With PBEsol, we obtain for WAlGe in P3$_{2}$12 a density of 10.60 g/cm³ and a states at Fermi level of 0.61 per eV per atom.